First-principles data

| crystal | space group | functional | remark | mean distance from the Sb site to its first shell of neighbours [Å] |
|---|---|---|---|---|
| Al3B2P3Sb2 | R3m, rhombohedral | DFT-r2SCAN | doubtful: the result may have an error that comes from the set-up or the analysis | 2.387 |
| Ga2AlB3N2Sb4 | Cm, monoclinic | DFT-PBEsol | - | 2.434 |